DFT results

cubic Ir in No. 225, brittle cleavage along a (111) sheet of Si solutes occupying Ir lattice sites, Si areal density 3.91 nm⁻², i.e. 1 per 4 in-plane primitive cells, uncharged cell, interlayer spacing 2.22 Å at the cut / r²SCAN (remark: not checked against measurements) / change in rigid work of separation per Si atom relative to the pure crystal: -0.51 eV / maximum traction under rigid separation: 39.3 GPa / change in peak cohesive stress (σ_max − σ_max,pure)/σ_max,pure: -7.4 %
AlN in P63mc, cleavage through a sheet of Si on Al sites in the (10-10) plane, wurtzite structure, 1.62 Si per nm² or 1 per 4 primitive cells of the plane, neutral cell, cut between atomic planes 1.79 Å apart, with Al and N outermost on both sides / r2SCAN+rVV10 on r2SCAN geometries (remark: not checked against measurements) / change in rigid work of separation per Si atom relative to the pure crystal: -2.84 eV / critical stress σ_c for rigid cleavage, estimated at the r²SCAN peak-stress opening: 42.0 GPa / estimated change in peak cohesive stress (σ_max − σ_max,pure)/σ_max,pure at the r2SCAN peak-traction opening: -7.4 %